Calculations on a defect pair of a P dopant on a Si site and a C-on-Si antisite (P_Si–C_Si) in 4H-silicon carbide (4H polytype, charge 0, spin 1/2, on the quasi-cubic site of Si and the quasi-cubic site of Si, about C1 symmetry, nucleus: C with 3 C at 1.56 to 1.57 Å, part of the defect and with the most spin) with PBEsol on HSE06 geometries (remark: this charge is never the stable one) yield a ¹³C isotropic hyperfine parameter a_iso of 81.6 MHz, an axial component b of the carbon-13 hyperfine tensor (A∥ = a + 2b) of 47.2 MHz and an atomic spin population (Voronoi partitioning) of 0.440 electrons.

With PBEsol on HSE06 geometries, we obtain for a defect pair of an interstitial H atom and a substitutional Mg impurity (H_i–Mg_C) in diamond (carbon) (charge +1, spin 1, about C3v symmetry, nucleus: C with 4 C at 1.50 to 1.60 Å and 1 Mg at 1.99 Å, 1.53 Å from the atom with the most spin, mean of 3 alike) a ¹³C isotropic hyperfine parameter a_iso of -4.55 MHz, an axial component b of the carbon-13 hyperfine tensor (A∥ = a + 2b) of 1.07 MHz and an atomic spin population (Voronoi partitioning) of 0.009 electrons.